When Sr2RhCdN [P4/mmm, tetragonal] (+1% [001] uniaxial strain) is calculated with r2SCAN, the lattice constant a is 5.451 Å, the lattice constant c is 3.864 Å, the density is 5.852 g/cm³, the mean distance to the nearest neighbour is 2.531 Å, the shortest distance from Rh to its first shell of neighbours is 1.932 Å and the longest distance from Rh to its first shell of neighbours is 1.932 Å.